Compound, Case, Theory, Remark, Heaped or upright minus flat-lying energy difference [eV]
Rh_4 supported on α-cristobalite SiO2(101) at a surface NH2 coverage of 4.9 nm⁻², non-reacted adsorption configuration, r2SCAN+rVV10, "this method missed its lab check; may include a change of the surface itself; rests on an intact structure that is metastable against reacting with the surface; the surface is metastable, as it has a lower form; the flat form isn't level", -0.57
a 5-atom Mg cluster on bare MgO(100), unreacted with the surface, PBEsol, "the same calculation in r2SCAN+rVV10 missed its lab check; a larger cell may hold a lower, longer shape", -0.24
"Sb_3 on O-terminated TiN(111), O filling every site of the next N layer", non-reacted adsorption configuration, RPBE, the same calculation in r2SCAN+rVV10 missed its lab check; an idealized termination, 1.26
adsorbed titanium cluster of 3 atoms on clean monoclinic HfO2(-111), non-reacted adsorption configuration, r2SCAN+rVV10, this method missed its lab check, 1.54
TaC(100)-supported Sb_2 cluster (bare support), non-reacted adsorption configuration, r2SCAN+rVV10, "this method missed its lab check; the flat form may be barely stable, or a saddle", 1.56
cluster of 6 bismuth atoms on the otherwise adsorbate-free (110) face of rutile TiO2, non-reacted adsorption configuration, r2SCAN+rVV10, this method missed its lab check; depends on the slab's thickness; the flat form isn't level, -1.19
IrO2(110)-supported Mo_3 cluster (bare support), non-reacted adsorption configuration, r2SCAN+rVV10, this method missed its lab check; may include a change of the surface itself; rests on an intact structure that is metastable against reacting with the surface; the program warned about an electronic state; the thin slab distorts, 3.62
Au cluster of 6 atoms on β-Si3N4(10-10) carrying 4.5 NH2/nm² and 4.5 NH/nm², non-reacted adsorption configuration, HSE06+D3(BJ)//r2SCAN+rVV10, the same calculation in r2SCAN+rVV10 missed its lab check, 0.16
a 4-atom Nb cluster on monolayer 1T-HfS2, unreacted with the surface, PBEsol, the same calculation in r2SCAN+rVV10 missed its lab check; rests on an intact structure that is metastable against reacting with the surface; the flat form isn't level, -0.59
RuO2(110)-supported In_4 cluster (bare support), non-reacted adsorption configuration, r2SCAN+rVV10, this method missed its lab check; the slab's magnetism may be an artefact, 0.52
a 6-atom Sb cluster on bare InP(110), unreacted with the surface, r2SCAN+rVV10, this method missed its lab check, -0.53
adsorbed Sn cluster of size n = 5 on an isolated MoS2 monolayer with a 1/16 fraction of S vacancies in its top S plane, non-reacted adsorption configuration, rev-vdW-DF2, the same calculation in r2SCAN+rVV10 missed its lab check; the flat form isn't level, -0.59
RuAl(110)-supported Re_6 cluster (bare support), non-reacted adsorption configuration, r2SCAN+rVV10, this method missed its lab check; the slab's magnetism may be an artefact, 0.24
Zn4 cluster on Mo(110), non-reacted adsorption configuration, RPBE, the same calculation in r2SCAN+rVV10 missed its lab check, 0.83
adsorbed rhodium cluster of 5 atoms on clean monoclinic ZrO2(-111), non-reacted adsorption configuration, PBEsol, the same calculation in r2SCAN+rVV10 missed its lab check, -1.56
Bi6 cluster on Ag(111), non-reacted adsorption configuration, PBEsol, "the same calculation in r2SCAN+rVV10 missed its lab check; a larger cell may hold a lower, longer shape", 2.00
Mg_3/h-BN monolayer, non-reacted adsorption configuration, rev-vdW-DF2, the same calculation in r2SCAN+rVV10 missed its lab check, 0.15
Sn5 cluster adsorbed on monolayer MoTe2, non-reacted adsorption configuration, r2SCAN+rVV10, this method missed its lab check, -0.74
"a 4-atom Nb cluster on bare WC(0001), ending in W", unreacted with the surface, r2SCAN+rVV10, this method missed its lab check, 0.89
a 5-atom Co cluster on bare AlN(10-10), unreacted with the surface, r2SCAN+rVV10, this method missed its lab check; the program warned about an electronic state, 0.54
antimony cluster of 5 atoms on Ru(0001) precovered with a complete H layer in fcc threefold hollows, non-reacted adsorption configuration, PBEsol, "the same calculation in r2SCAN+rVV10 missed its lab check; a larger cell may hold a lower, longer shape", 1.69
supported Zn_6 cluster on a graphene sheet, non-reacted adsorption configuration, r2SCAN+rVV10, "this method missed its lab check; a larger cell may hold a lower, longer shape", -0.22
In4 cluster adsorbed on monolayer MoSe2, non-reacted adsorption configuration, r2SCAN+rVV10 in VASP, this method missed its lab check, 0.72
a 6-atom Nb cluster on Ti(0001), unreacted with the surface, RPBE, the same calculation in r2SCAN+rVV10 missed its lab check; the slab's magnetism may be an artefact, -0.23